Simulation summary

Li2SrAg2P2(10-11) surface (R-3m), thickness t = 11.0 Å by hybrid DFT (HSE06) → calculated energy band gap 0.88 eV
InGaAl4As6 (P3m1), neutral As vacancy (site 3 of 6), 48-atom cell by hybrid DFT (HSE06) → calculated HOMO-LUMO energy gap ΔEHL 0.000 eV
TiGe(001) surface (Cmcm), thickness t = 9.2 Å by vdW-DF2 → mean density of states in a window of roughly ±0.2 eV centred on EF 0.487 states/eV per atom
VTa2NbC4 (R3m) by r2SCAN+SOC → mean density of states in a window of roughly ±0.4 eV centred on EF 0.388 states/eV per atom